{"formula": "Sr2NH", "sg": "R-3m", "xc": "r²SCAN", "theoretical minimum direct band gap [eV]": 2.11}